Computed values

LAK with a full core hole on r²SCAN geometries predicts that an O atom (neighbours Zn at 1.89 Å (which has 4 O), Zn at 1.97 Å (5 O), In at 2.09 Å (6 O)) in amorphous InGaZnO4 (cooled at 270 K/ps) (defect-free, quenched sample 2, 1 eV broadening, energy scale calibrated to ZnO's measured peak) (remark: such values missed their lab check; a learned potential made the glass) has a photon energy at which the O K-edge absorption cross section first reaches 0.25 Mb of 531.28 eV, an O K-edge XAS intensity-weighted average energy (IWAE, 528–548 eV) of 538.49 eV, an energy position of peak 1 of 3 in the O K-edge X-ray absorption near-edge structure of 533.7 eV, an energy of the 2nd of 3 peaks in the O K-edge XANES of 538.2 eV and an O K-edge XANES peak position (peak 3 of 3) of 544.7 eV.

r²SCAN with half a core hole gives an O atom (neighbours Ga at 1.86 Å (which has 4 O), Ga at 1.90 Å (4 O), In at 2.14 Å (6 O)) in a-InGaO (In:Ga = 3:1) (defect-free, quenched sample 1, 1 eV broadening, energy scale calibrated to ZnO's measured peak) (remark: such values missed their lab check; a learned potential made the glass) a photon energy at which the O K-edge absorption cross section first reaches 0.25 Mb of 532.60 eV, an O K-edge XAS intensity-weighted average energy (IWAE, 528–548 eV) of 538.84 eV, an energy position of peak 1 of 2 in the O K-edge X-ray absorption near-edge structure of 535.4 eV and an energy of the 2nd of 2 peaks in the O K-edge XANES of 539.2 eV.

r²SCAN with a full core hole predicts that an O atom (neighbours Ga at 1.83 Å (which has 4 O), Ga at 1.89 Å (5 O), Zn at 1.97 Å (5 O)) in amorphous In-Ga-Zn oxide (In:Ga:Zn = 3:1:1) (defect-free, quenched sample 4, 1 eV broadening, energy scale calibrated to ZnO's measured peak) (remark: such values missed their lab check; a learned potential made the glass) has a photon energy at which the O K-edge absorption cross section first reaches 0.25 Mb of 532.84 eV, an O K-edge XAS intensity-weighted average energy (IWAE, 528–548 eV) of 538.66 eV, an energy position of peak 1 of 2 in the O K-edge X-ray absorption near-edge structure of 535.9 eV and an energy of the 2nd of 2 peaks in the O K-edge XANES of 537.6 eV.

r²SCAN with half a core hole gives an O atom (of a hydroxyl; neighbours Zn at 2.08 Å (which has 5 O), In at 2.27 Å (6 O), In at 2.32 Å (6 O); H at 0.971 Å; 0.97 Å from the defect) at interstitial H (charge +1; as a hydroxyl; nearest metals Zn at 2.4 Å, In at 2.5 Å, In at 2.8 Å, Ga at 2.9 Å and Zn at 2.9 Å) in amorphous multicomponent oxide with In, Ga and Zn cations in a mole ratio of 1:3:2 (1 eV broadening, energy scale calibrated to ZnO's measured peak) (remark: such values missed their lab check; a learned potential made the glass) a photon energy at which the O K-edge absorption cross section first reaches 0.25 Mb of 533.52 eV, an O K-edge XAS intensity-weighted average energy (IWAE, 528–548 eV) of 539.73 eV, an energy position of peak 1 of 3 in the O K-edge X-ray absorption near-edge structure of 535.3 eV, an energy of the 2nd of 3 peaks in the O K-edge XANES of 536.6 eV and an O K-edge XANES peak position (peak 3 of 3) of 538.9 eV.

r²SCAN with a full core hole gives the mean spectrum of 8 random O atoms in am-In2O3 (defect-free, quenched sample 4, 1 eV broadening, energy scale calibrated to ZnO's measured peak) (remark: such values missed their lab check; a learned potential made the glass) a photon energy at which the O K-edge absorption cross section first reaches 0.25 Mb of 531.62 eV, an O K-edge XAS intensity-weighted average energy (IWAE, 528–548 eV) of 538.23 eV, an energy position of peak 1 of 2 in the O K-edge X-ray absorption near-edge structure of 533.5 eV and an energy of the 2nd of 2 peaks in the O K-edge XANES of 538.0 eV.